First-principles data

Task: estimate the r²SCAN+D3(BJ) result for NbWS3Se (No. 6).
Answer: volume 19.3 Å³/atom

Q: What does SevenNet-0 (machine-learned potential) give for Mg3Pd2Au4Zn3 (Imm2) (remark: doubtful: it relaxed to a cell whose proportions differ from the given one's by over 8%)?
A: The volume is 16.4 Å³/atom.

Q: What does GGA-PBEsol give for RbSrCl2Br (No. 127)?
A: The volume is 34.2 Å³/atom.

Q: What does rev-vdW-DF2 give for ordered In0.75Ga0.25Te0.5Se0.5 (No. 6)?
A: The volume is 31.7 Å³/atom.